Calculated properties

formula; symmetry; observed; method; result
Ti2AgCu3Al2; Pm; -; PBE; "lattice parameter a 5.194 Å; lattice parameter b 4.245 Å; c-axis length 5.500 Å; D_calc 6.258 g/cm3; average distance from each atom to its closest neighbor 2.555 Å; lattice angle β of the conventional cell 101.3 degrees"
L12 PtNi3; -; a = 3.65 Å (L1_2); PBE; "lattice parameter a 3.654 Å; D_calc 12.63 g/cm3; average distance from each atom to its closest neighbor 2.584 Å; minimum distance from Pt to its nearest neighbors 2.584 Å; longest Pt bond length in the first coordination shell 2.584 Å"